Calculations on tetragonal CGa₂V₆ (101) (I4/mmm) (film 17.6 angstroms in thickness) with SG4 yield a computed band gap of 0.00 eV. With optPBE-vdW, we obtain for a neutral Se vacancy (site 4 of 5) in rhombohedral ordered ZnS₀.₃₇₅Se₀.₆₂₅ (R3m) (supercell of 48 atoms) a computed widest gap near the Fermi level of 1.319 eV and a computed gap between filled and empty levels of 1.319 eV. With vdW-DF2, we obtain for Mg incorporated on the Zn sublattice in tetragonal Cu₂GeTe₄Zn (I-42m) (substituted fraction x = 1/4) (remark: doubtful: it includes the strain energy of another functional's geometry) a substitution energy of -0.97 eV. Calculations on a neutral Co vacancy in hexagonal CoFe (P-6m2) (supercell of 36 atoms) with r²SCAN+rVV10 yield a density of states within about 0.4 eV of the Fermi level of 0.926 states/eV per atom, a spin polarisation near the Fermi level of -71.50 %, a net spin moment of the cell of 79.61 μB and a largest spin moment on one atom of 2.802 μB. With GGA-PBEsol, we obtain for Nb incorporated on the Hf sublattice in orthorhombic HfPdSi (Pnma) (substituted fraction x = 1/8) a substitution energy of 0.82 eV. Calculations on trigonal BGa₃N₂P₂ (11-20) (P3m1) (film 6.7 angstroms in thickness) with r²SCAN yield an electron affinity of 3.93 eV. With rVV10, we obtain for neutral interstitial Ar in trigonal ordered Hf₀.₅Ti₀.₅I₃ (P-31m) (supercell of 24 atoms) a density of states within about 0.4 eV of the Fermi level of 0.447 states/eV per atom, a spin polarisation near the Fermi level of 55.12 %, a net spin moment of the cell of 2.667 μB and a largest spin moment on one atom of 0.794 μB. Calculations on HfWS4 (P21) with GGA-PBEsol yield a computed band gap of 0.00 eV. With HSEsol, we obtain for tetragonal GeIn₂STe₂ (100) (I4mm) (film 8.4 angstroms in thickness) (remark: doubtful: this k-mesh is coarse for a metal) an electron affinity of 4.35 eV. With HSE, we obtain for the (11-20) surface of BaNiGa2 (R-3m) (8.3 Å film) (remark: doubtful) a density of states within about 0.2 eV of the Fermi level of 0.728 states/eV per atom. With HSE06+D3(BJ), we obtain for a 2D slab of monoclinic MoSe₆VW (Cm) (thickness 1 layer) a largest spin moment on one atom of 1.257 μB. Calculations on a neutral P vacancy (next to 3 Pt) in hexagonal La₂P₂PdPt (P-6m2) (supercell of 24 atoms) with r²SCAN yield a density of states within about 0.4 eV of the Fermi level of 0.379 states/eV per atom. Calculations on trigonal S₃SeSnTa (P3m1) with r²SCAN+D3(BJ) yield a lattice constant a of 3.549 Å and a lattice constant c of 12.00 Å. Calculations on EuAuZn2Ge (Fmm2) with rev-vdW-DF2+U yield a magnetic moment of 1.41 μB per atom. Calculations on Au incorporated on the Cu sublattice in monoclinic Cu₂GeO₄ (C2/c) (substituted fraction x = 1/8) with SCAN+rVV10 (remark: doubtful: it includes the strain energy of another functional's geometry) yield a substitution energy of 2.91 eV. Calculations on a 2D slab of copper(III) fluoride with HSE yield a lattice constant a of 5.025 Å and a height between the outermost atoms of 2.026 Å. Calculations on monoclinic Br₂Cl₄KMgSb (C2) with GGA-PBEsol yield a longitudinal speed of sound in a polycrystal of 2.781 km/s, a transverse speed of sound in a polycrystal of 1.386 km/s and an elastic Debye temperature of 147.7 K. With HSE, we obtain for zircon-type scandium arsenate (110) (film 9.5 angstroms in thickness) an electron affinity of 3.74 eV. Calculations on Bi incorporated on the Te sublattice (next to 1 Cd and 3 Zn) in trigonal Cd₂S₃TeZn₂ (P3m1) (substituted fraction x = 1/6) with SCAN+rVV10 (remark: doubtful: it includes the strain energy of another functional's geometry) yield a substitution energy of 1.68 eV. With PET-MAD-S 1.6 (machine-learned potential), we obtain for the (010) surface of NbW2Mo3 (Cmmm) (4.7 Å film) a surface energy of 3.95 J/m². Calculations on a neutral In vacancy in AgInGeSe4 (I-4) (35-atom cell) with r²SCAN yield a net spin moment of the cell of 1 μB and a largest spin moment on one atom of 0.271 μB. With r²SCAN, we obtain for tetragonal In₅Sc₄Ti (110) (P4/mmm) (film 6.6 angstroms in thickness) a magnetic moment of 0.06 μB per atom. Calculations on tetragonal B₂Mn₂Zr (100) (I4/mmm) (film 6.7 angstroms in thickness) with HISS yield a magnetic moment of 1.41 μB per atom. With r²SCAN-L, we obtain for Zr incorporated on the Bi sublattice in tetragonal scheelite BVO (substituted fraction x = 1/4) a net spin moment of the cell of 1 μB and a largest spin moment on one atom of 0.817 μB. Calculations on monoclinic Ge₂SeSnTe₂ (010) (Cm) (film 4.2 angstroms in thickness) with LDA yield an electron affinity of 4.14 eV. Calculations on monoclinic yttrium zirconate (C2/m) with HSE yield a lattice constant a of 6.889 Å, a lattice constant b of 9.503 Å and a lattice constant c of 5.561 Å. With GGA-PBEsol, we obtain for tetragonal magnesium silicide (100) (P4/nmm) (film 6.2 angstroms in thickness) a surface energy of 0.93 J/m². Calculations on orthorhombic MoNi₃Ru₄ (Pmm2) with PET-OMat-S (machine-learned potential) yield a shear modulus (Hill average) of 97.58 GPa, a Young's modulus (Hill average) of 258.9 GPa, a Poisson's ratio (Hill average) of 0.327, a longitudinal speed of sound in a polycrystal of 5.922 km/s, a transverse speed of sound in a polycrystal of 3.005 km/s and an elastic Debye temperature of 426.6 K. Calculations on tetragonal ScZn₃Zr₂ (101) (P4/mmm) (film 12.4 angstroms in thickness) with GGA-PBEsol yield a work function of 3.69 eV. Calculations on trigonal AlGaSSe (P3m1) with HSE06+D3 yield a lattice constant a of 3.668 Å, a lattice constant c of 8.115 Å, a density of 3.648 g/cm³, a mean distance to the nearest neighbour of 2.384 Å and a mean spacing of the layers of 8.115 Å. Calculations on rhombohedral zinc(II) selenide (11-20) (R3m) (film 10.0 angstroms in thickness) with r²SCAN yield an ionization energy of 6.01 eV. In experiments on ZnSe (F-43m), the ionisation energy is 6.82 eV (vacuum-cleaved surface). With HSE, we obtain for rhombohedral AlCu₂Ni (11-20) (R3m) (film 6.5 angstroms in thickness) a density of states within about 0.2 eV of the Fermi level of 0.274 states/eV per atom.